- TiTa4Mo5 (P4/mmm), (110) surface, 6.8 Å film: r2SCAN+D3(BJ)-ATM (remark: doubtful: it includes the strain energy of another functional's geometry) surface formation energy 3.08 J/m2
- (100) SrMgPdSi2 surface (No. 119), 6.3-Å-thick slab: HSE06 (remark: doubtful: it includes the strain energy of another functional's geometry) surface formation energy 1.12 J/m2
- MgLa2Y (P4mm), (110) surface, 5.2 Å film: HSE06 (remark: doubtful: it includes the strain energy of another functional's geometry) surface formation energy 0.78 J/m2
- (11-20) Zr4InSiC2 surface (No. 187), 6.6-Å-thick slab: PET-OMat-S (machine-learned potential) surface formation energy 1.64 J/m2
- (0001) La2Pd6P surface (No. 166), 22.6-Å-thick slab: OFR2 (remark: doubtful: it includes the strain energy of another functional's geometry) surface formation energy 1.06 J/m2
- (110) ScCuSnSe2Te surface (No. 63), 11.3-Å-thick slab: r2SCAN surface formation energy 0.34 J/m2
- (100) InAl2As2Sb surface (No. 119), 10.6-Å-thick slab: HSE03 (remark: doubtful: it includes the strain energy of another functional's geometry) surface formation energy 0.62 J/m2
- In2CuAu3Sn3 (P3m1), (11-20) surface, 6.9 Å film: HSE06 (remark: doubtful: it includes the strain energy of another functional's geometry) surface formation energy 0.61 J/m2
- (0001) Ba2Ca7 surface (No. 162), 9.7-Å-thick slab: r2SCAN surface formation energy 0.50 J/m2
- YSc2Ni3 (P4/mmm), (110) surface, 4.5 Å film: HSE06 (remark: doubtful: it includes the strain energy of another functional's geometry) surface formation energy 1.13 J/m2
- (10-10) TaMoSi surface (No. 189), 11.9-Å-thick slab: r2SCAN surface formation energy 2.91 J/m2
- Hf2Ti4In2C (I4/mmm), (101) surface, 14.7 Å film: PBEsol (remark: doubtful: the cells may differ in a second way, such as a distortion that only some of them made, so their differences needn't come from the stated change) surface formation energy 1.78 J/m2
- (010) Fe2P2O7 surface (No. 12), 8.0-Å-thick slab: MACE-MPA-0 (machine-learned potential) (remark: doubtful: the cells may differ in a second way, such as a distortion that only some of them made, so their differences needn't come from the stated change) surface formation energy 0.79 J/m2
- (0001) V3Zn3Al surface (No. 176), 4.3-Å-thick slab: PET-OMAD-S (machine-learned potential) surface formation energy 1.64 J/m2
- (10-11) Pd2Te3 surface (No. 167), 5.8-Å-thick slab: r2SCAN (remark: doubtful: it includes the strain energy of another functional's geometry) surface formation energy 0.42 J/m2
- (010) SrCaAuAl surface (No. 38), 6.5-Å-thick slab: r2SCAN surface formation energy 0.72 J/m2